Sr2IrSi3 (No. 191)
functional: DFT-r2SCAN
V/N: 23.1 Å³/atom